| compound | symmetry | theory | result |
|---|---|---|---|
| CuCo2Ni | P4/mmm | EAM (force field) | C44 105.3 GPa; VRH Poisson's ratio 0.320; longitudinal wave speed cL in a polycrystal 5.412 km/s; shear sound speed (polycrystalline) 2.784 km/s; elastic-constant Debye temperature TD 414.5 K |
| ZrSi4C5 | P3m1, #156 | GFN1-xTB (tight binding) | C44 -31.44 GPa |